Calculated properties

Calculations on ZrVN2 (P3m1, #156) (+1% biaxial strain in the (0001) plane) with LDA yield a mean density of states in a window of roughly ±0.4 eV centred on EF of 0.622 states/eV per atom.
With PBEsol, we obtain for Mo4GaTe4Se4 (F-43m, #216) (+1.5% biaxial strain in the (001) plane, other dimensions held) a mean density of states in a window of roughly ±0.4 eV centred on EF of 0.597 states/eV per atom, an E_strain of 4.194 meV atom⁻¹ and a mean in-plane normal stress in the tension-positive convention of 2.131 GPa.
Calculations on HfMoZr4N6 (Pm, #6) (-1.2% uniaxial strain along [001]) with HSE06 yield a mean density of states in a window of roughly ±0.4 eV centred on EF of 0.251 states/eV per atom.
With r²SCAN+D4, we obtain for Al3B5N5P3 (P3m1, #156) a mean density of states in a window of roughly ±0.4 eV centred on EF of 0.280 states/eV per atom.
Calculations on Nb4MoGa (P4/mcc) (on the lattice of Hf4MoGa) with HSE06 yield a mean density of states in a window of roughly ±0.4 eV centred on EF of 0.835 states/eV per atom.
Calculations on Li5MnPt6 (Immm, #71) (no spin) with PBEsol yield a mean density of states in a window of roughly ±0.4 eV centred on EF of 0.743 states/eV per atom and an energy relative to the FM-initialized state of 911.5 meV per Mn atom.
With PBEsol+U+SOC, we obtain for La6LuSe8 (Fm-3m, #225) a mean density of states in a window of roughly ±0.4 eV centred on EF of 0.476 states/eV per atom.
With WC, we obtain for Y4RuNi3 (P4/mmm, #123) a mean density of states in a window of roughly ±0.4 eV centred on EF of 0.590 states/eV per atom.
Calculations on Sc2Hf5ZrN8 (I4/mmm) (at 2 GPa) with r2SCAN yield a mean density of states in a window of roughly ±0.4 eV centred on EF of 0.275 states/eV per atom.
With PBEsol, we obtain for CoNi5O8 (F-43m, #216) (-2% biaxial strain in the (111) plane) (remark: doubtful) a mean density of states in a window of roughly ±0.4 eV centred on EF of 0.465 states/eV per atom, a spin polarization ratio near the Fermi energy of -75.14 %, a largest single-site spin moment (m_max) of 2.190 μ_B, an E_strain of 7.446 meV atom⁻¹ and a mean in-plane normal stress in the tension-positive convention of -6.257 GPa.
With r²SCAN-L, we obtain for Hf6PtSn (R-3, #148) a mean density of states in a window of roughly ±0.4 eV centred on EF of 0.950 states/eV per atom.
Calculations on Nb6Pd7 (R-3m) with MS1 yield a mean density of states in a window of roughly ±0.4 eV centred on EF of 1.017 states/eV per atom.
With HSE06, we obtain for RhCo3Ni (Imm2) a mean density of states in a window of roughly ±0.4 eV centred on EF of 0.425 states/eV per atom and a largest single-site spin moment (m_max) of 2.232 μ_B.
With PBEsol, we obtain for IrPb (Cmcm, #63) a mean density of states in a window of roughly ±0.4 eV centred on EF of 0.623 states/eV per atom.
With r²SCAN+SOC, we obtain for TiRhP (Pnma) (on the lattice of ZrRhP) a mean density of states in a window of roughly ±0.4 eV centred on EF of 0.437 states/eV per atom.
Calculations on Si8C2SnGe5 (Fmm2, #42) with r2SCAN yield a mean density of states in a window of roughly ±0.4 eV centred on EF of 0.097 states/eV per atom.